Computed values

An O atom (bonded to 1 In, 2 Ga and 1 Zn; 2.65 Å from the defect) at an O vacancy holding one H (charge -1; as H on metal; the missing O was bonded to 2 In and 1 Zn; nearest metals In at 1.8 Å, In at 1.9 Å, Zn at 2.2 Å, Ga at 2.8 Å and Ga at 3.0 Å) in non-crystalline InGaZnO4 was studied in HSE06 on r²SCAN geometries (remark: such values missed their lab check; a learned potential made the glass; the structure isn't a minimum in HSE06; it may ionize in a larger cell; metals trap two of the electrons, and in HSE06 such forms are almost never as stable as charge +1), where its nuclear quadrupole coupling constant C_Q of ¹⁷O equals -1.98 MHz. Within HSE06 on r²SCAN geometries, an O atom (bonded to 3 In and 1 Ga at 2.01 to 2.37 Å) in amorphous indium-gallium oxide (2:1 In:Ga) (undefected host, quenched structure no. 4) (remark: such values missed their lab check; a learned potential made the glass) is found to have a nuclear quadrupole coupling constant C_Q of ¹⁷O of 2.08 MHz. An O atom (bonded to 2 In and 2 Zn; 3.56 Å from the defect) at interstitial H (charge -1; as a hydroxyl; nearest metals Zn at 2.4 Å, Zn at 2.5 Å, In at 2.7 Å, In at 3.0 Å and Zn at 3.1 Å) in amorphous InGaZnO_x (In/Ga/Zn molar ratio 5/1/3) was studied in LAK on r²SCAN geometries (remark: such values missed their lab check; a learned potential made the glass; it may ionize in a larger cell; metals trap two of the electrons, and in HSE06 such forms are almost never as stable as charge +1), where its nuclear quadrupole coupling constant C_Q of ¹⁷O equals 3.14 MHz. An O atom (bonded to 3 In and 1 Zn; 3.93 Å from the defect) at interstitial H (charge -1; as a hydroxyl; nearest metals Zn at 2.4 Å, Zn at 2.4 Å, In at 2.6 Å, In at 2.7 Å and Ga at 3.1 Å) in amorphous InGaZnO_x (In/Ga/Zn molar ratio 5/1/6) was studied in r2SCAN meta-GGA (remark: such values missed their lab check; a learned potential made the glass; it may ionize in a larger cell; metals trap two of the electrons, and in HSE06 such forms are almost never as stable as charge +1), where its nuclear quadrupole coupling constant C_Q of ¹⁷O equals -1.87 MHz and its quadrupolar asymmetry parameter ηQ equals 0.89. Within LAK on r²SCAN geometries, an O atom (bonded to 2 In and 1 Ga; 2.51 Å from the defect) at an O vacancy with one H 3.6 Å away (charge -1; as H on metal; the missing O was bonded to 3 In; the metals nearest to the vacant site are Ga at 1.7 Å, In at 1.7 Å, In at 2.3 Å, In at 3.1 Å and In at 3.1 Å) in amorphous InGaZnO_x (In/Ga/Zn molar ratio 3/1/1) (remark: such values missed their lab check; a learned potential made the glass; it may ionize in a larger cell; metals trap two of the electrons, and in HSE06 such forms are almost never as stable as charge +1) is found to have a nuclear quadrupole coupling constant C_Q of ¹⁷O of 4.20 MHz. Within HSE06 on r²SCAN geometries, an O atom (bonded to 3 Ga at 1.86 to 1.97 Å) in non-crystalline Ga2O3 (undefected host, quenched structure no. 7) (remark: such values missed their lab check; a learned potential made the glass) is found to have a nuclear quadrupole coupling constant C_Q of ¹⁷O of 6.56 MHz. An O atom (bonded to 2 Ga and 2 Zn; 2.53 Å from the defect) at interstitial H (charge +1; as a hydroxyl; nearest metals Ga at 2.4 Å, Ga at 2.4 Å, Zn at 2.6 Å, Zn at 2.7 Å and In at 2.8 Å) in amorphous In-Ga-Zn oxide (In:Ga:Zn = 1:2:1) was studied in r2SCAN meta-GGA (remark: such values missed their lab check; a learned potential made the glass; the sign means little, as η is near 1), where its nuclear quadrupole coupling constant C_Q of ¹⁷O equals -1.30 MHz and its quadrupolar asymmetry parameter ηQ equals 0.99. An O atom (bonded to 1 In and 2 Ga; 2.65 Å from the defect) at interstitial H (charge -1; as H on metal; nearest metals Ga at 1.5 Å, Ga at 1.7 Å, Ga at 2.9 Å, In at 3.0 Å and In at 3.3 Å) in amorphous indium-gallium oxide (1:1 In:Ga) was studied in HSE06 on r²SCAN geometries (remark: such values missed their lab check; a learned potential made the glass; usually not the lowest form at this charge), where its nuclear quadrupole coupling constant C_Q of ¹⁷O equals 5.59 MHz. Within r2SCAN meta-GGA, an O atom (bonded to 1 In and 2 Ga at 1.83 to 2.16 Å) in amorphous indium-gallium oxide (1:2 In:Ga) (undefected host, quenched structure no. 3) (remark: such values missed their lab check; a learned potential made the glass; the sign means little, as η is near 1) is found to have a nuclear quadrupole coupling constant C_Q of ¹⁷O of 4.47 MHz and a quadrupolar asymmetry parameter ηQ of 0.94. Within r2SCAN meta-GGA, an O atom (bonded to 1 Ga and 3 Zn; 3.10 Å from the defect) at an O vacancy (charge 0; the missing O was bonded to 2 In and 2 Zn; nearest metals Zn at 1.4 Å, In at 1.8 Å, Zn at 2.3 Å, In at 3.1 Å and Zn at 3.2 Å) in amorphous InGaZnO_x (In/Ga/Zn molar ratio 1/3/2) (remark: such values missed their lab check; a learned potential made the glass; the sign means little, as η is near 1) is found to have a nuclear quadrupole coupling constant C_Q of ¹⁷O of 2.17 MHz and a quadrupolar asymmetry parameter ηQ of 0.92. Within LAK on r²SCAN geometries, an O atom (bonded to 4 Zn; 3.09 Å from the defect) at interstitial H (charge -1; as H on metal; nearest metals Zn at 1.6 Å, Zn at 1.7 Å, Zn at 2.9 Å, Zn at 3.2 Å and Zn at 3.2 Å) in amorphous indium-zinc oxide (1:5 In:Zn) (remark: such values missed their lab check; a learned potential made the glass; usually not the lowest form at this charge; includes a lasting rearrangement of the glass) is found to have a nuclear quadrupole coupling constant C_Q of ¹⁷O of 2.68 MHz. Within HSE06 on r²SCAN geometries, an O atom (bonded to 2 Ga and 1 Zn; 3.38 Å from the defect) at an O vacancy (charge +2; the missing O was bonded to 1 Ga and 2 Zn; nearest metals Zn at 2.5 Å, Zn at 2.5 Å, Ga at 2.8 Å, Ga at 3.1 Å and Ga at 3.4 Å) in amorphous gallium-zinc oxide (1:1 Ga:Zn) (remark: such values missed their lab check; a learned potential made the glass; includes a lasting rearrangement of the glass) is found to have a nuclear quadrupole coupling constant C_Q of ¹⁷O of 4.80 MHz. Within HSE06 on r²SCAN geometries, an O atom (bonded to 2 In and 1 Ga; 3.88 Å from the defect) at interstitial H (charge +1; as a hydroxyl; nearest metals In at 2.5 Å, In at 2.6 Å, In at 2.6 Å, In at 2.7 Å and In at 3.2 Å) in amorphous InGaZnO_x (In/Ga/Zn molar ratio 10/1/1) (remark: such values missed their lab check; a learned potential made the glass) is found to have a nuclear quadrupole coupling constant C_Q of ¹⁷O of 4.27 MHz. Within LAK on r²SCAN geometries, an O atom (neighbours Zn at 2.01 Å (which has 4 O), Zn at 2.02 Å (4 O), In at 2.17 Å (5 O), In at 2.36 Å (5 O); 2.58 Å from the defect) at an O vacancy (charge +2; the missing O was bonded to 2 In and 2 Zn; nearest metals In at 2.4 Å, In at 2.5 Å, Zn at 2.5 Å, Zn at 2.9 Å and Zn at 2.9 Å) in amorphous indium-zinc oxide (1:3 In:Zn) (remark: such values missed their lab check; a learned potential made the glass; the sign means little, as η is near 1) is found to have a nuclear quadrupole coupling constant C_Q of ¹⁷O of -1.96 MHz and a quadrupolar asymmetry parameter ηQ of 0.90. An O atom (bonded to 3 Ga at 1.84 to 1.87 Å) in amorphous indium-gallium oxide (1:5 In:Ga) (undefected host, quenched structure no. 6) was studied in r2SCAN meta-GGA (remark: such values missed their lab check; a learned potential made the glass), where its nuclear quadrupole coupling constant C_Q of ¹⁷O equals 4.86 MHz and its quadrupolar asymmetry parameter ηQ equals 0.15. An O atom (bonded to 2 Ga and 1 Zn; 3.97 Å from the defect) at an O vacancy with one H 2.9 Å away (charge -1; as H on metal; the missing O was bonded to 3 Ga; the metals nearest to the vacant site are Ga at 1.6 Å, Ga at 1.6 Å, Ga at 2.1 Å, Ga at 3.4 Å and Ga at 3.4 Å) in amorphous gallium-zinc oxide (5:1 Ga:Zn) was studied in LAK on r²SCAN geometries (remark: such values missed their lab check; a learned potential made the glass; metals trap two of the electrons), where its nuclear quadrupole coupling constant C_Q of ¹⁷O equals 3.63 MHz.